hydroxylated low-cristobalite SiO2(101) with 4.9 non-geminal silanols per nm², etch step (*O)3Si(OH) + HF(g) + HF(g) → (*O)3SiF + HF(g) + H2O(g) (HF replacing OH, with a second HF as the proton's relay), 1.63 nm² supercell by RPBE//r2SCAN+rVV10 (remark: not checked against measurements) → total adsorption energy of both molecules before reaction, negative if bound -0.68 eV, net reaction energy including product desorption, relative to the separated reactants -0.43 eV, energy change from the separated reactants to the products as adsorbed, desorption not included -1.15 eV, E_des of both gaseous products 0.72 eV